## TMIn adsorbed on the clean Au(111) surface, molecular adsorbate, areal density 0.86 nm⁻²
rev-vdW-DF2 results
remark: the real surface's reconstruction is left out; at best metastable, as a reacted form is lower in r2SCAN+rVV10
shortest adsorbate–surface In–Au distance: 3.06 Å